{"formula": "free-standing h-BN monolayer with one hexagonal ring removed and its 6 rim atoms each terminated with one H, plus one Cu adatom", "case": "as-landed position, N_sheet = 72 with PBC", "xc": "HSE06+rVV10 on r2SCAN+rVV10 geometries", "highest occupied level relative to vacuum on the atom side [eV]": -4.45, "bottom empty electronic level, measured from the vacuum level on the side where the atom sits [eV]": -2.80}
{"formula": "one Mn atom on suspended single-layer 1T-PtSe2 with a closest-spaced pair of V_Se, one per face", "case": "as-landed position, N_sheet = 46 with PBC", "xc": "HSE06+rVV10 on r2SCAN+rVV10 geometries", "highest occupied level relative to vacuum on the atom side [eV]": -5.63, "bottom empty electronic level, measured from the vacuum level on the side where the atom sits [eV]": -4.57}
{"formula": "one Ir atom on a free-standing trigonal-prismatic (1H) MoS2 monolayer with two adjacent S top-bottom pairs missing", "case": "as-landed position, N_sheet = 77 with PBC", "xc": "HSE06+rVV10 on r2SCAN+rVV10 geometries", "highest occupied level relative to vacuum on the atom side [eV]": -5.91, "bottom empty electronic level, measured from the vacuum level on the side where the atom sits [eV]": -4.94}
{"formula": "one Ru atom on a free-standing 1H-WS2 sheet missing one complete WS_6 trigonal prism", "case": "as-landed position, N_sheet = 74 with PBC", "xc": "r2SCAN+rVV10", "highest occupied level relative to vacuum on the atom side [eV]": -5.68, "bottom empty electronic level, measured from the vacuum level on the side where the atom sits [eV]": -5.41}
{"formula": "one Ag atom on free-standing monolayer 1H-MoS2 with one S vacancy in the upper face", "case": "where it lands from above, in a periodic sheet of 80 atoms", "xc": "r2SCAN+rVV10", "highest occupied level relative to vacuum on the atom side [eV]": -5.04, "bottom empty electronic level, measured from the vacuum level on the side where the atom sits [eV]": -4.67}
{"formula": "one Bi atom on a freestanding ML h-BN membrane with a single B-site vacancy (V_B)", "case": "as-landed position, N_sheet = 71 with PBC", "xc": "HSE06+rVV10 on r2SCAN+rVV10 geometries", "highest occupied level relative to vacuum on the atom side [eV]": -6.13, "bottom empty electronic level, measured from the vacuum level on the side where the atom sits [eV]": -1.33}
{"formula": "lone Mg adatom on a suspended h-BN sheet, one layer thick, with a tetravacancy of one N and its three neighbours, its 6 edge atoms replaced by O", "case": "as-landed position, N_sheet = 68 with PBC", "xc": "r2SCAN+rVV10", "highest occupied level relative to vacuum on the atom side [eV]": -4.16, "bottom empty electronic level, measured from the vacuum level on the side where the atom sits [eV]": -1.11}
{"formula": "free-standing monolayer 1H-WS2 with a vacancy of one W and all its six S neighbours", "case": "74 atoms per periodic cell of the layer", "xc": "HSE06+rVV10 on r2SCAN+rVV10 geometries", "highest occupied eigenvalue aligned to the vacuum level [eV]": -5.90, "absolute LUMO level on the vacuum scale [eV]": -5.00}
{"formula": "single Ta atom on free-standing monolayer 1H-MoS2 with a V_MoS3 vacancy complex (one Mo and three neighbouring S, cut from the upper face)", "case": "at the site where it settles coming from above, 77 atoms per repeat unit of the sheet", "xc": "HSE06+rVV10 on r2SCAN+rVV10 geometries", "highest occupied level relative to vacuum on the atom side [eV]": -6.30, "bottom empty electronic level, measured from the vacuum level on the side where the atom sits [eV]": -5.69}
{"formula": "one Cu adatom on free-standing monolayer 1T-PtSe2 with one Pt vacancy", "case": "at the site where it settles coming from above, 47 atoms per repeat unit of the sheet", "xc": "HSE06+rVV10 on r2SCAN+rVV10 geometries", "remark": "the spin state depends on the k-mesh", "highest occupied level relative to vacuum on the atom side [eV]": -5.04, "bottom empty electronic level, measured from the vacuum level on the side where the atom sits [eV]": -4.48}
{"formula": "one Al atom on free-standing monolayer InSe with one Se vacancy in the upper face", "case": "where it lands from above, in a periodic sheet of 63 atoms", "xc": "HSE06+rVV10 on r2SCAN+rVV10 geometries", "highest occupied level relative to vacuum on the atom side [eV]": -4.98, "bottom empty electronic level, measured from the vacuum level on the side where the atom sits [eV]": -4.32}
{"formula": "one Fe atom on free-standing monolayer h-BN with a single B vacancy whose 3 rim atoms are replaced by O", "case": "where it lands, in a periodic sheet of 71 atoms", "xc": "r2SCAN+rVV10", "highest occupied level relative to vacuum on the atom side [eV]": -3.15, "bottom empty electronic level, measured from the vacuum level on the side where the atom sits [eV]": -1.69}
{"formula": "single Rh atom on defective monolayer h-BN (free-standing, 4-atom vacancy: one N and its three first neighbours)", "case": "as-landed position, N_sheet = 68 with PBC", "xc": "r2SCAN+rVV10", "highest occupied level relative to vacuum on the atom side [eV]": -5.98, "bottom empty electronic level, measured from the vacuum level on the side where the atom sits [eV]": -5.06}
{"formula": "one Cd atom on free-standing single-layer h-BN from which one hexagonal ring of six atoms is removed", "case": "as-landed position, N_sheet = 66 with PBC", "xc": "r2SCAN+rVV10", "highest occupied level relative to vacuum on the atom side [eV]": -5.15, "bottom empty electronic level, measured from the vacuum level on the side where the atom sits [eV]": -3.84}
{"formula": "one K atom on free-standing monolayer 1H-WS2 with two neighbouring empty S columns", "case": "where it lands, in a periodic sheet of 77 atoms", "xc": "HSE06+rVV10 on r2SCAN+rVV10 geometries", "highest occupied level relative to vacuum on the atom side [eV]": -4.88, "bottom empty electronic level, measured from the vacuum level on the side where the atom sits [eV]": -3.95}
{"formula": "one Na atom on a free-standing trigonal-prismatic (1H) MoS2 monolayer with two adjacent S top-bottom pairs missing", "case": "as-landed position, N_sheet = 77 with PBC", "xc": "HSE06+rVV10 on r2SCAN+rVV10 geometries", "highest occupied level relative to vacuum on the atom side [eV]": -5.51, "bottom empty electronic level, measured from the vacuum level on the side where the atom sits [eV]": -4.33}